Computed values

| Formula | Space group | Method | Density [g/cm³] | Energy above competing phases [meV/atom] | Cohesive energy [eV/atom] |
|---|---|---|---|---|---|
| orthorhombic BaCaGdNbO6 | P222 | r2SCAN meta-GGA | 6.02 | 59 | 6.47 |